DFT results

SOGGA predicts that Ni substituting for Pd in Mg5PdZn2 (Fmmm) (1 in 4) has a near-Fermi-level density of states (DOS, window half-width ≈ 0.4 eV) of 0.330 states/eV per atom.
DFT (r2SCAN) predicts that a neutral Mg-on-Al antisite defect (site 1 of 3) in Mg5Al9 intermetallic (R-3m, no. 166) (56-site supercell) has a near-Fermi-level density of states (DOS, window half-width ≈ 0.4 eV) of 0.390 states/eV per atom.
DFT (r2SCAN) gives a substitutional vanadium impurity at the Mo site in Ta5Mo intermetallic (P-3m1, no. 164) (1/6 substitution) a near-Fermi-level density of states (DOS, window half-width ≈ 0.4 eV) of 1.125 states/eV per atom.
hybrid DFT (HSE06) predicts that a substitutional P impurity at the Sb site in enargite-type Cu3SbS4 (1/4 substitution) has a near-Fermi-level density of states (DOS, window half-width ≈ 0.4 eV) of 0.003 states/eV per atom.
GFN1-xTB (tight binding) predicts that TiMo3S2Se6 (P3m1, no. 156) (remark: doubtful: it relaxed to a cell whose proportions differ from the given one's by over 8%) has a near-Fermi-level density of states (DOS, window half-width ≈ 0.4 eV) of 0.310 states/eV per atom.
SOGGA11 predicts that Ti12AgIn3 (P4/mmm) has a near-Fermi-level density of states (DOS, window half-width ≈ 0.4 eV) of 1.387 states/eV per atom.
DFT (r2SCAN) predicts that a substitutional S impurity at the B site in hafnium boride (HfB2) (P-3m1, no. 164) (1/36 substitution) has a near-Fermi-level density of states (DOS, window half-width ≈ 0.4 eV) of 0.169 states/eV per atom.
mBEEF predicts that a substitutional Ti impurity at the Sn site in A15 Mo3Sn (Pm-3n, no. 223) (1/8 substitution) has a near-Fermi-level density of states (DOS, window half-width ≈ 0.4 eV) of 0.573 states/eV per atom.
OFR2 predicts that ordered Y4BiTe0.5S2.5 (Immm, no. 71) has a near-Fermi-level density of states (DOS, window half-width ≈ 0.4 eV) of 0.419 states/eV per atom.
SCAN+rVV10 gives calcium platinum palladium silicide (Ca2Pt3PdSi4) (C222, no. 21) a near-Fermi-level density of states (DOS, window half-width ≈ 0.4 eV) of 0.389 states/eV per atom.
DFT (r2SCAN) gives Sn substituting for Al (9-fold site) in La3NiAl5 (P31m) (1 in 15) a near-Fermi-level density of states (DOS, window half-width ≈ 0.4 eV) of 0.589 states/eV per atom.
r2SCAN-L gives Al substituting for Si (site 1 of 2) in Ta2MoSi2C5 (P3m1) (1 in 8) a near-Fermi-level density of states (DOS, window half-width ≈ 0.4 eV) of 0.404 states/eV per atom.
GFN1-xTB (tight binding) gives a neutral Ge vacancy (site 3 of 5) in SnGe5Si8 (R3m) (42-atom cell) (remark: doubtful: a label or description may not fit the structure that was computed) a near-Fermi-level density of states (DOS, window half-width ≈ 0.4 eV) of 0.270 states/eV per atom.
optB86b-vdW predicts that a substitutional Sb impurity at the Si site in iridium gold silicide (Ir2AuSi2) (I4/mmm, no. 139) (1/18 substitution) has a near-Fermi-level density of states (DOS, window half-width ≈ 0.4 eV) of 0.206 states/eV per atom.
DFT-PBEsol gives a substitutional P impurity at the As site in ordered CoAs0.25Sb0.75 (Pmm2, no. 25) (1/4 substitution) a near-Fermi-level density of states (DOS, window half-width ≈ 0.4 eV) of 0.689 states/eV per atom.
HISS predicts that a neutral Pt vacancy (site 2 of 2) in Pt6PdNi8 intermetallic (C2/m, no. 12) (30-site supercell) (remark: doubtful: the cells may be in different spin or electronic states, so their differences needn't come from the stated change) has a near-Fermi-level density of states (DOS, window half-width ≈ 0.4 eV) of 0.292 states/eV per atom, a spin polarization near EF of -18.85 %, a net spin magnetic moment per cell of 21.02 Bohr magnetons and a largest local spin magnetic moment μ_spin of 1.445 Bohr magnetons.
hybrid DFT (HSE06) predicts that scandium zirconium nitride (Sc8ZrN6) (R-3, no. 148) has a near-Fermi-level density of states (DOS, window half-width ≈ 0.4 eV) of 0.264 states/eV per atom.
DFT (r2SCAN) gives BaPdRhGe2 (I-4m2) a near-Fermi-level density of states (DOS, window half-width ≈ 0.4 eV) of 0.574 states/eV per atom.
r2SCAN+rVV10 gives a substitutional O impurity at the N site in rock salt ZrN (Fm-3m, no. 225) (1/16 substitution) a near-Fermi-level density of states (DOS, window half-width ≈ 0.4 eV) of 0.311 states/eV per atom.
DFT-PBEsol predicts that a substitutional W impurity at the Sc site in ScRhPt2 intermetallic (P4/mmm, no. 123) (1/8 substitution) has a near-Fermi-level density of states (DOS, window half-width ≈ 0.4 eV) of 0.696 states/eV per atom.
r2SCAN-L gives francium aluminum germanide (FrAlGe) (P4/nmm, no. 129) (remark: doubtful) a near-Fermi-level density of states (DOS, window half-width ≈ 0.4 eV) of 0.158 states/eV per atom.
hybrid DFT (HSE06) gives a substitutional Te impurity at the In site (site 2 of 2) in InSb-IV (Cmcm, no. 63) (1/12 substitution) a near-Fermi-level density of states (DOS, window half-width ≈ 0.4 eV) of 0.341 states/eV per atom.
rev-vdW-DF2 gives TaSn2S3Se3 (Cm, no. 8) (remark: doubtful: the average over energy may be far from the value at the Fermi level itself, and can even change the other way) a near-Fermi-level density of states (DOS, window half-width ≈ 0.4 eV) of 0.299 states/eV per atom.
MS0 gives a neutral Cu-on-Zr antisite defect in ordered Zr0.5Ti0.5CuSi2 (P4mm, no. 99) (32-site supercell) a near-Fermi-level density of states (DOS, window half-width ≈ 0.4 eV) of 0.339 states/eV per atom.